BLYP run on rock-salt EuTe in Fm-3m finished: bulk modulus K = 29 GPa; vs experiment: bulk modulus = 35.7 GPa (77.6 K)